Computed values

formula & symmetry & case & theory & remark & result \\
\hline
CdAu$_{2}$F$_{8}$ & P4/mcc & - & DFT-r2SCAN & - & magnetic moment per atom 0.00 μB per atom \\
silver thioarsenate & I$\bar{4}$2m & - & DFT-HSE06 & - & computed VBM–CBM gap 1.51 eV \\
AgZn$_{2}$BO$_{4}$ & I$\bar{4}$2m & - & r2SCAN, with faces that a learned potential relaxed and DFT didn't & - & energy of formation of a 5 nm nanocrystal based on surface slabs optimised with an ML potential instead of DFT -1.535 eV atom⁻¹ \\
Fe$_{3}$GaAl$_{2}$ & P6$_{3}$/mmc & (10$\bar{1}$1) facet & DFT-r2SCAN & - & γ$_{surf}$ 1.65 J/m² \\
GaSiO$_{3}$ & I4$_{1}$/a & - & r2SCAN+rVV10 & with most of the surface rearranged & weighted surface energy of the Wulff shape 0.91 J/m²; percentage area of the main crystallographic form in the equilibrium habit 44 %; flatness of the Wulff construction 1; elongation of the Wulff polyhedron 1.36 \\
CaFeO(AsO$_{4}$) & P2$_{1}$2$_{1}$2$_{1}$ & - & DFT-HSE06 & - & magnetic moment per atom 0.00 μB per atom \\
Cs$_{8}$Sm$_{7}$YGe$_{8}$Se$_{32}$ & P1 & - & HSEsol & - & mean atomic volume 30.9 Å³/atom \\
ordered GaSb$_{0.125}$As$_{0.875}$ & F$\bar{4}$3m & - & r2SCAN+rVV10 & - & modulus of rigidity 45 GPa; E 112 GPa \\
Ba2ZnN2 & I4/mmm & - & DFT-HSE06 & - & magnetic moment per atom 0.00 μB per atom \\
Zn$_{3}$SeS$_{2}$ & Cc & (33$\bar{1}$) facet & r2SCAN+rVV10 & - & γ$_{surf}$ 0.64 J/m² \\
ScTiN2 & R-3m & - & DFT-r2SCAN & - & modulus of rigidity 187 GPa; E 449 GPa \\
Y$_{4}$BiS$_{2}$ & Cmcm & - & DFT-r2SCAN & - & crystal density 5.91 g cm⁻³; E$_{hull}$ (compound itself excluded from the hull) 3 meV atom⁻¹; E$_{coh}$ per atom 5.15 eV atom⁻¹; DOS at the Fermi level 0.31 per eV per atom \\
MgBe$_{2}$P$_{2}$ & P$\bar{3}$m1 & - & DFT-HSE06 & - & magnetic moment per atom 0.00 μB per atom \\
Mg$_{8}$HgCd$_{23}$Se$_{32}$ & P$\bar{4}$2m & - & HSEsol & - & computed band gap including spin-orbit coupling 1.73 eV; crystal density 5.20 g cm⁻³; E$_{hull}$ (compound itself excluded from the hull) 10 meV atom⁻¹ \\
Nb$_{6}$IrGa & Pm$\bar{3}$ & - & DFT-r2SCAN & - & mean atomic volume 17.1 Å³/atom \\
chalcopyrite magnesium germanium arsenide & - & - & DFT-r2SCAN & - & formation energy of the most stable exchange antisite pair 1.23 eV \\